{"formula": "rhombohedral ordered Mg0.8Zn0.1Cd0.1O", "sg": "R-3m, no. 166", "xc": "DFT-PBE", "remark": "doubtful: the cell and its end members may not have kept one structure", "energy of mixing from Mg4ZnO5 and Mg4CdO5 in the R-3m structure [meV/atom]": 1.532}